Task: estimate the r2SCAN+rVV10 result for the band of the Si-C stretch of CH3 bonded to Si (mixed with the motion of the slab's own bonds; 8 modes per cell) on α-cristobalite SiO2(101) with 4.9 Si-CH3 per nm² (cell area 1.6 nm²).
Answer: mean length of the stretching bonds 1.843 Å and Cartesian force constant between the bond's two atoms (along the bond) 16.5 eV/Å²

Q: What does scalar-relativistic r2SCAN give for the Sc–Cu pair (neutral atoms, isolated) (lowest state found, a positive value means Cu is the positive end of the dipole)?
A: The dipole moment (0.2 Å apart) is 1.26 D, the dipole moment (0.25 Å apart) is 1.39 D, the dipole moment (0.3 Å apart) is -1.54 D, the dipole moment (0.35 Å apart) is -0.73 D, the dipole moment (0.4 Å apart) is -2.87 D and the dipole moment (0.45 Å apart) is -5.14 D.

Q: What does r2SCAN+rVV10//rev-vdW-DF2 give for the surface reaction cyclo[C(CH)CCCHCH]* → CHC(C)CHCHC* on a NiSi₂(111) surface terminated by Si (remark: not checked against measurements; the surface itself rearranges)?
A: The reaction energy (each species adsorbed separately) is 0.88 eV.

Task: estimate the rev-vdW-DF2 result for the activated complex for boron diffusion into the (111) face of rhodium (B coverage 1.8 atoms/nm², between the most stable subsurface sites at depths of up to 2.15 Å and 2.15–4.3 Å).
Answer: height of B above the clean surface's top atoms -2.06 Å, distance from B to the nearest Rh 1.85 Å and Bader charge of B 0.94 e

Q: What does r2SCAN give for 4H-SiC [P63mc] (4H polytype, hexagonal (h) C site)?
A: The distance from C to Si (the 3 nearest Si) is 1.88 Å, the stretching force constant between C and Si (the 3 nearest Si) is 10.3 eV/Å², the distance from C to Si (the 4th nearest Si) is 1.89 Å and the stretching force constant between C and Si (the 4th nearest Si) is 9.6 eV/Å².

Task: estimate the HSE06 result for the polar Pca2₁ phase of ZrO₂ with 6.25 cat.% Ga and compensating vacancies on 1.56% of O sites (zero stress, one Zr₃₀Ga₂O₆₃ special quasirandom structure (SQS)) (remark: not checked against measurements).
Answer: calculated band gap (counting any defect levels) 5.19 eV

Q: What does r2SCAN+rVV10 give for Zr(NEtMe)4 adsorbed on Si(111), with one CH3 on each top Si atom (intact molecule, surface coverage 0.65 nm^-2)?
A: The deformation energy of the surface is 0.01 eV, the deformation energy of the adsorbate is 0.03 eV, the interaction energy of the deformed adsorbate and surface is -0.68 eV and the nonlocal dispersion term of the adsorption energy is -0.53 eV.

Q: What does HSE06 give for F on N's site in wurtzite InN [P63mc] (charge +2)?
A: The on-site force constant of F (softest direction) is 2.2 eV/Å², the on-site force constant of F (intermediate direction) is 2.6 eV/Å² and the on-site force constant of F (stiffest direction) is 2.6 eV/Å².

Q: What does r2SCAN-D4//ωB97X-D3(BJ) give for gaseous SiClBrI2 (name: bromochlorodiiodosilane) (remark: this method's mean absolute error is over its lab check's limit)?
A: The vertical ionization energy is 9.23 eV.

Task: estimate the CCSD(T)//ωB97X-D3(BJ) result for the gas-phase ion-pair formation e⁻ + Se(NEtMe)(OH) → Se(OH)⁻ + NEtMe⁺ (rearranged) + e⁻ (remark: not checked against measurements).
Answer: thermochemical threshold energy at 0 K 5.76 eV

Task: estimate the ωB97X-D3(BJ) result for the product complex of the gas-phase abstraction Cu(acac)2 + OH → Cu(CH3C(O)CHC(CH2)O)(acac) + H2O (triplet; acac: acetylacetonate).
Answer: entropy at 298 K and 1 bar relative to the separated reactants -104.2 J/(mol K), total Hirshfeld charge on the first reactant's atoms 0.22 e and net spin population on the first reactant's atoms 2.00

Q: What does r2SCAN+SOC give for MgZn2-type ZrRu₂ (after r2SCAN structural relaxation)?
A: The product ρλ of resistivity and mean free path (constant mean free path, along a) is 18.6 ×10⁻¹⁶ Ω m², the product ρλ of resistivity and mean free path (constant mean free path, along c) is 13.3 ×10⁻¹⁶ Ω m² and the product ρλ of resistivity and mean free path (constant mean free path, from the conductivity's mean over directions) is 16.4 ×10⁻¹⁶ Ω m².

Task: estimate the rev-vdW-DF2 result for the reaction Mo((CH3)3CN)2Cl2* + Zn* → Mo((CH3)3CN)2Cl* + ZnCl* on Mo(110).
Answer: Mo-Cl distance in the transition state (breaking bond) 3.91 Å, Cl-Zn distance in the transition state (forming bond) 2.76 Å, magnitude of the transition state's imaginary frequency (rigid slab) 75 cm-1, net Bader charge on the adsorbate in the transition state -1.81 e and zero-point correction to the forward barrier -0.02 eV

Task: estimate the B3LYP-D4/C-PCM with 12 explicit outer waters result for aqueous H2SO3 (singlet, protonated at O ×2; ligand, in any protonation state: sulfite).
Answer: mean number of hydrogen bonds donated to the outer waters 2 and mean number of hydrogen bonds accepted from the outer waters 3.7

Task: estimate the HSE06 on r2SCAN geometries result for an H atom (neighbours Zn at 1.79 Å (which has 5 O), Zn at 1.82 Å (3 O); nearest O at 2.31 and 2.51 Å) at interstitial H (charge 0; as H on metal; nearest metals Zn at 1.8 Å, Zn at 1.8 Å, Zn at 2.8 Å, Ga at 3.1 Å and Ga at 3.1 Å) in a-InGaZnO₄ at a low density of 5.53 g/cm³ (remark: a learned potential made the glass; the structure isn't a minimum in HSE06; this form is never the stable one in HSE06).
Answer: isotropic ¹H hyperfine coupling 782 MHz, principal ¹H hyperfine value (smallest in size) 780 MHz, principal ¹H hyperfine value (middle in size) 781 MHz and principal ¹H hyperfine value (largest in size) 785 MHz

Task: estimate the HSE06 result for tetragonal (P42/nmc) ZrO2 with Y on 12.5% of the cation sites and compensating vacancies on 3.12% of the O sites, with the dopants clustered on neighbouring sites (stress-free, Zr28Y4O62 cell) (remark: the same calculation in r2SCAN+rVV10 missed its lab check).
Answer: mean static permittivity (at fixed strain) 53.8, lowest principal static permittivity (at fixed strain) 21.1, middle principal static permittivity (at fixed strain) 58.2 and highest principal static permittivity (at fixed strain) 82.2

Task: estimate the r2SCAN on HSE06 geometries result for the vacancy–hydrogen complex (Vac_Al–Hᵢ) in alpha-aluminum oxide [R3̄c] (charge 0, spin 1, about C1 symmetry, nucleus: O with 3 Al at 1.87 to 1.99 Å, with the most spin) (remark: the ground state is unsure).
Answer: quadrupole coupling eQVzz/h of ¹⁷O -11.3 MHz and net spin on the atom (in its Voronoi cell) 0.715 electrons

Task: estimate the ωB97X-D3(BJ) result for gaseous Ta(NMe2)2⁻ (triplet, anion of: bis(dimethylamido)tantalum).
Answer: Ta-N distance (center to ligand) 2.030 Å and N-Ta-N angle 145 degrees

Task: estimate the ωB97M-V/SMD//B3LYP-D4 result for the aqueous-phase reaction of the HF₂⁻ anion with the cyclic silicon nitride cluster Si(NH₂)₂NH(SiH₂NH)₂ that breaks the Si–N bond of Si(NH₂)₂-NH (extra explicit waters: 3, etchant: 1 M, mechanism: associative) (remark: this method missed its lab check).
Answer: Gibbs energy of the product complex relative to the separated reactants (25 °C) -64.0 kJ/mol

Task: estimate the r2SCAN-D4//ωB97X-D3(BJ) result for the gas-phase dissociative electron attachment e⁻ + GeH3(NEt2) → GeH3⁻ + NEt2 (remark: not checked against measurements).
Answer: thermochemical threshold energy at 0 K 1.08 eV

Task: estimate the RPBE + Boltzmann transport result for VIr₃ [Pm3̄m] (remark: the same calculation in r2SCAN missed its lab check).
Answer: phonon-limited resistivity at 295 K 12.6 μΩ cm, phonon-limited resistivity at 373 K 16.3 μΩ cm and phonon-limited resistivity at 673 K 30.8 μΩ cm

Task: estimate the r2SCAN result for N on O's site in β-Ga2O3 [C2/m] (charge +2, at a 3-fold site of O, C1 symmetry, atom: the defect's N, with 1 O and 2 Ga as neighbours).
Answer: single-atom (Einstein) wavenumber (stiffest axis, with all other atoms held) 839 cm-1, single-atom (Einstein) wavenumber (middle axis, with all other atoms held) 653 cm-1 and single-atom (Einstein) wavenumber (softest axis, with all other atoms held) 365 cm-1

Task: estimate the r2SCAN + Kubo-Greenwood on PBEsol geometries result for randomly placed Si atoms on Al sites in Al [Fm-3m] (5.8 per 100 lattice sites, atoms at rest, averaged over directions) (remark: not checked against measurements).
Answer: residual resistivity 3.2 μΩ cm and residual resistivity per defect concentration 0.55 μΩ cm per % of sites

Q: What does r2SCAN+rVV10//rev-vdW-DF2 give for solid Ru(C12H13)(C5Me5) (C12H13 has SMILES CC1(C)C=CC=C2C=CC=C[C-]21) (crystal of discrete molecules packed in P21/c, 4 f.u. in the primitive cell) (remark: the same calculation in rev-vdW-DF2 missed its lab check on differences between like compounds)?
A: The static sublimation energy (no vibrations) is 120.2 kJ/mol and the sublimation enthalpy at 298 K (estimated as the static energy minus 2RT) is 115.2 kJ/mol.

Task: estimate the HSE06+rVV10 on r2SCAN+rVV10 geometries result for single Hf atom on freestanding 1T-SnS₂ monolayer with one S vacancy in the top S layer (remark: the same calculation in r2SCAN+rVV10 missed its lab check; a lower state that displaces an atom of the sheet isn't counted).
Answer: binding energy (at its deepest site, against the free atom, positive if bound) 9.44 eV and energy relative to an adatom on the pristine sheet (at its deepest site) -3.08 eV

Q: What does LDA give for polar orthorhombic (Pca21) ZrO2 with La on 6.25% of the cation sites and compensating vacancies on 1.56% of the O sites ((001) film at 0% biaxial strain, one quasi-random Zr30La2O63 cell) (remark: not checked against measurements)?
A: The mean static permittivity (at fixed strain) is 25.8, the static permittivity normal to the film (at fixed strain) is 28.1, the mean optical permittivity is 5.45, the static permittivity along the long axis a (at fixed strain) is 22.0, the static permittivity along b (at fixed strain) is 27.1 and the static permittivity along the polar axis c (at fixed strain) is 28.1.

Task: estimate the ωB97X-D3(BJ) result for the post-reaction complex of the gas-phase protolysis RhCl₃ + HI → RhCl₂I + HCl (multiplicity = 1).
Answer: Rh-Cl distance (bond that the reaction breaks) 2.47 Å, Rh-Cl Mayer bond order (bond that the reaction breaks) 0.44, H-I distance (bond that the reaction breaks) 3.87 Å, H-I Mayer bond order (bond that the reaction breaks) 0.00, Rh-I distance (bond that the reaction forms) 2.48 Å and Rh-I Mayer bond order (bond that the reaction forms) 1.16

Task: estimate the HSE06 + transition-state theory with r2SCAN prefactors result for an O vacancy in amorphous In-Ga-Zn oxide (In:Ga:Zn = 2:3:1) (174-atom sample no. 3) (remark: a learned potential made the glass; not checked against measurements).
Answer: log10 of the defect's diffusivity in cm²/s (charge +2, at 100 °C) -20.7, log10 of the defect's diffusivity in cm²/s (charge +2, at 200 °C) -16.9, log10 of the defect's diffusivity in cm²/s (charge +2, at 300 °C) -14.4 and log10 of the defect's diffusivity in cm²/s (charge +2, at 400 °C) -12.7

Task: estimate the DD-RSH-CAM result for calcium-site ruthenium in fluorite calcium fluoride (remark: this charge state isn't settled).
Answer: distance from the Ru atom to its nearest neighbour, F (charge +4) 1.86 Å, displacement of the Ru atom from the lattice site (charge +4) 0.02 Å, distance from the Ru atom to its nearest neighbour, F (charge +3) 1.94 Å, displacement of the Ru atom from the lattice site (charge +3) 0.00 Å, distance from the Ru atom to its nearest neighbour, F (charge +2) 2.01 Å and displacement of the Ru atom from the lattice site (charge +2) 0.00 Å

Task: estimate the r2SCAN+rVV10 result for a wurtzite-type Zn₀.₆₇Mg₀.₃₃O(0001) capacitor with Ti-terminated TiN(111) electrodes at zero bias (monodomain film with 8 cation planes, chemically ordered with the minority cation in zigzag chains, lattice mismatch taken up by straining the rocksalt TiN) (remark: the same calculation in HSE06 missed its lab check; the electrode is strained by up to 6.1%; an interface reacted; carriers spilled into the film in r2SCAN+rVV10, so barriers and fields reflect a pinned band edge, not the interface).
Answer: electron barrier (interface that the polarization points away from) -1.21 eV, electron barrier (interface that the polarization points toward) 0.40 eV, hole barrier (interface that the polarization points away from) 3.33 eV and hole barrier (interface that the polarization points toward) 1.72 eV

Task: estimate the r2SCAN-D4//ωB97X-D3(BJ) result for the reaction NbOBr₃(g) + e⁻ → NbBr₃(g) + O⁻(g) (remark: not checked against measurements).
Answer: thermochemical threshold energy at 0 K 6.16 eV

Task: estimate the optB88-vdW//r2SCAN+rVV10 result for the reaction MoO2Cl2 → MoO2Cl* + Cl* at a full inhibitor layer of butylphosphonic acid (bound by BuPO3H2 → PC4H10O3* + ½ H2; 5.7 per nm²), less one molecule per cell, on bare Ru(0001) slab (1.57 nm² supercell) (remark: not checked against measurements; the reference layer relaxed to a lower form).
Answer: reaction energy (from the separated reactants to the adsorbed products) -1.81 eV